{"formula": "orthorhombic K4Ag2AsBi", "sg": "Amm2, no. 38", "case": "-1.5% biaxial strain in the (001) plane", "xc": "HSE06@PBE", "computed band gap [eV]": 1.64}
{"formula": "orthorhombic SnTiBa2O6", "sg": "Amm2, no. 38", "case": "+0.8% uniaxial strain along [100]", "xc": "HSE06", "computed band gap [eV]": 3.74}
{"formula": "Ba3ICl5", "case": "freestanding sheet", "xc": "r2SCAN", "computed band gap [eV]": 5.53}
{"formula": "tetragonal HgMg2SeTe2", "sg": "I-4m2, no. 119", "case": "on the lattice of Cd2HgSeTe2", "xc": "PBEsol", "computed band gap [eV]": 0.65}
{"formula": "grattarolaite (Fe3PO7)", "sg": "R3m, no. 160", "case": "-1.2% biaxial strain in the (0001) plane", "xc": "LDA", "remark": "not the ground state", "computed band gap [eV]": 0.41}
{"formula": "cubic perovskite CaSnO3", "sg": "Pm-3m", "measured": "CaSnO3 (orthorhombic perovskite, Pnma): band gap 4.4 eV", "xc": "HSE06@PBE", "computed band gap [eV]": 3.07}
{"formula": "trigonal B2NP", "sg": "P3m1, no. 156", "xc": "HSE06", "computed band gap [eV]": 1.25}
{"formula": "PbSnTe2", "sg": "R-3m", "xc": "WC", "computed band gap [eV]": 0.24}